Computed values

Compound, Symmetry, Theory, N(E) within ~0.4 eV of EF [states/eV per atom], Spin polarisation in the vicinity of the Fermi level [%], Maximum local spin moment [μ_B]
Al₂La₃O₉Ti, "Cmmm, orthorhombic", PBEsol, 0.281, 28.60, 0.493